- stannite-type InZn2CuSe4, (110) face, CuInSe2-terminated, with Se beneath, from the bulk band edges: HSE06 electron affinity 4.27 eV
- PtFe8 (I4/mmm), (310) face, terminated by 3 Fe, with Fe2Pt beneath: r2SCAN half the trace of the surface stress tensor (tensile positive) 2.7 N/m
- ordered Ga0.875Al0.125Sb (F-43m), substitutional C on the Sb site (CSb), site 16e at 0.37 0.37 0.37, in the growth that favours it most: r2SCAN+rVV10 with HSE06 band edges formation energy (EF = Eg/2) 2.03 eV
- Ni2Ta3Si (Fd-3m), (110) face, Ni-terminated, with 2 Ta beneath and, on the other side, Ta2Ni2Si-terminated, with Ni beneath: r2SCAN avg. surface energy γs 2.78 J m-2, mean tensile surface stress averaged over in-plane directions 2.5 N/m
- Au2PdNiBa8 (P2/m), (001) face, terminated by half a plane of Au, with 2 Ba beneath: r2SCAN work function 2.85 eV
- Mo6SrSe4S4 (P1), (001) face, Se-terminated, with MoSeS beneath: r2SCAN work function 5.38 eV
- Fe3Pd4 (C2/m), (31-1) surface, ending in Fe3Pd4 over Fe3Pd4: r2SCAN half the trace of the surface stress tensor (tensile positive) 1.8 N/m
- CoFe5 (Cmmm), (130) face, terminated by 3 Fe, with Fe2Co beneath and, on the other side, Fe2Co-terminated, with 3 Fe beneath: r2SCAN avg. surface energy γs 2.64 J m-2, mean tensile surface stress averaged over in-plane directions 2.1 N/m
- InNiLa3S7 (P6_3), (10-10) face, terminated by half a plane of Ni, with S beneath, from the bulk band edges: r2SCAN ionization potential 5.85 eV
- brannerite cadmium metavanadate, substitutional In on the Cd site (In_Cd): r2SCAN with HSE06 band edges (remark: further charges may be stable) unpaired electron number in the q = +1 state 0.00, unpaired electron number in the q = 0 state 1
- W3ZrFr2O12 (C2), Zr interstitial (Zr_i): r2SCAN with HSE06 band edges zero-phonon energy for hole capture at a centre of charge +3 2.99 eV, relaxation energy E_rel (hole capture, initial charge +3) 0.61 eV, ⟨ħω⟩ (h⁺ capture, initial q = +3) 65 meV, HR factor S, lower limit (h⁺ capture, charge state +3) 9.4, classical activation barrier to radiationless hole capture at a centre of charge +3 2.31 eV, peak emission energy Eem for hole capture at charge +3 (if radiative) 2.38 eV
- gallium(III) fluoride (R-3c), (11-20) face, terminated by 2 F, with F beneath, from the bulk band edges: r2SCAN ionization potential 12.35 eV